First-principles data

According to r²SCAN+rVV10 with HSE06 band edges, P-3m1 Ge2Sb2Te5(0001) on P42/nmc ZrO2(101) has a valence offset (film less substrate) of 3.55 eV and a conduction offset (film less substrate) of -1.81 eV.

At the r²SCAN+rVV10 with HSE06 band edges level, F-43m TiNiSn(100) on C2/m Ga2O3(100) shows a valence offset (film less substrate) of 3.54 eV and a conduction offset (film less substrate) of -0.0316 eV.

According to r²SCAN+rVV10 with HSE06 band edges, tetragonal CuGaSe2(110) covered by rhombohedral SmSI(0001) (remark: 4f levels left out) has a valence offset (film less substrate) of -1.18 eV and a conduction offset (film less substrate) of 0.630 eV.

At the r²SCAN+rVV10 with HSE06 band edges level, R-3c InF3(01-12) on P63/mmc MoSe2(0001) shows a valence offset (film less substrate) of -5.17 eV and a conduction offset (film less substrate) of -0.129 eV.